DFT results

r²SCAN ΔSCF on r²SCAN+rVV10 geometries gives a surface Ta atom (bonded to H and 5 N; 0.6 Å below the adsorbate-free surface's top heavy atom; one of 2 alike) beside intact adsorbed SiH4 on clean, distorted cubic TaN(100) surface (surface coverage 0.65 nm⁻²) (remark: its lab check passed, but had no case like this; the thin slab distorts; the surface is metastable, as it has a lower form; the slab is probably too thin, so it may be 0.4 eV off; its calibration, in a metal, may not carry over; at best metastable, as a reacted form is lower) a BE(Ta 4f7/2) relative to the Fermi edge with single-line experimental calibration of 23.80 eV.